{"compound": "entrance-channel complex of the gas-phase Al(C2H5)3 + PH3 → Al(C2H5)2(PH2) + C2H6 protolysis", "system": "spin multiplicity 1", "method": "PW6B95-D3(BJ)//ωB97X-D3(BJ)", "remark": "not checked against measurements", "relative enthalpy at 298 K (vs. separated reactants) [kJ/mol]": -47.3}